Calculated properties

crystal  space group  case  experiment  theory  remark  result
monoclinic NaLi2Rh3O6 (sodium lithium rhodium oxide)  C2/m  -  -  PBEsol  doubtful  hole mass (harmonic mean over directions) 3.496 m_e
(100)-oriented tetragonal intermetallic PtCuAl4 surface  I422  film thickness 6.1 Å  -  PBE  -  density of states within about 0.2 eV of the Fermi level 0.448 states/eV per atom
tetragonal TlInTe5 (thallium indium telluride)  I-4  -  -  PBEsol+SOC  doubtful: it includes the strain energy of another functional's geometry  energy of mixing from In2Te5 and Tl2Te5 in the I4/m structure 1.368 meV/atom
(110)-oriented zincblende GaN surface  -  film thickness 4.9 Å  bulk GaN (zincblende, F-43m): band gap = 3.3 eV (0 K)  WC  -  calculated band gap 1.35 eV
orthorhombic Sb2SSeI2  Pmc21  two-dimensional crystal, 2-layer  -  PBE+D3(BJ)  -  calculated band gap 1.44 eV
HfSnGe2Si2N8  Pm  -  -  PET-MAD-S 1.6 (machine-learned potential)  -  volume 13.0 Å³/atom
Sr4Ca4SnGe3  Pm  -  -  revTPSS  -  mean electron mass 0.21 m_e
cubic intermetallic Cu3Ni  Pm-3m  Mn incorporated on the Cu sublattice (MnCu), with 16.7% manganese  -  PBEsol  -  lattice constant a 3.561 Å; mean distance from the doped site to its 12 nearest neighbours 2.518 Å; change in volume per atom 2.164 %
rhombohedral HgZnSSe  R3m  -  -  LDA  -  energy of formation -0.48 eV/atom
rhombohedral Si2CGe  R3m  -  -  PBE+D3  -  density of states within about 0.2 eV of the Fermi level 0.099 states/eV per atom
rhombohedral GeSb2Se2Te2  R3m  two-dimensional crystal, 2-layer  -  rev-vdW-DF2  doubtful  electron affinity 4.88 eV
trigonal AgGaO2 (silver gallium oxide)  P3m1  (11-20) surface plane, film thickness 8.0 Å  -  PBE  doubtful: the cells may differ in a second way, such as a distortion that only some of them made, so their differences needn't come from the stated change  ionization energy 6.19 eV
(0001)-oriented A-type Y2O3 surface  -  film thickness 17.3 Å  Y2O3 (Ia-3): electron affinity = 1.84 eV  HSE06@PBE  -  electron affinity 1.58 eV
(100)-oriented rutile-type IrO2 surface  -  film thickness 4.5 Å  -  BLYP  -  surface energy 1.70 J/m2
orthorhombic Ti2CoNiSi2 (titanium cobalt nickel silicide)  Pmn21  -  -  PBE  -  density of states within about 0.4 eV of the Fermi level 0.714 states/eV per atom
(100)-oriented orthorhombic PtNiGeSi surface  Pmn21  film thickness 7.0 Å  -  PBEsol  -  work function 4.84 eV
Ge2Sc2Se5  P-3m1  sheet, 1 layer  -  HSE06  -  ionization energy 6.07 eV
trigonal SnGe (tin germanide)  P3m1  neutral Ge monovacancy (VGe) (next to 3 Ge and 1 Sn), 32-atom simulation cell  -  PBE  -  mean outward shift of the defect site's first shell of neighbours -0.532 Å; largest shift of a host atom 2.072 Å
yavapaiite-type BaGeP2O8  -  Cl incorporated on the O sublattice (ClO) (4-fold site), substitution level 1/24  -  PBEsol  doubtful  substitution energy 4.19 eV
rhombohedral Sb2SSeTe  R3m  two-dimensional crystal, 1-layer-thick film  -  r2SCAN+D3(BJ)  -  calculated band gap 1.12 eV
monoclinic Ni8Al4BiSb3 (nickel aluminum bismuth antimonide)  Cm  -  -  PET-OMat-S (machine-learned potential)  -  volume 15.1 Å³/atom
orthorhombic HfZrTiN3 (hafnium zirconium titanium nitride)  Imm2  (010) surface plane, film thickness 4.5 Å  -  r2SCAN+rVV10  -  surface energy 1.84 J/m2
intermetallic LiZn  -  slab model of the (111) surface, approximately 14 Å thick, with Al on the outermost Zn sites  -  PBEsol  -  work function 4.27 eV
monoclinic CaPbHfTiO6  Pm  -  -  SevenNet-0+D3(BJ) (machine-learned potential)  -  energy of formation -2.92 eV/atom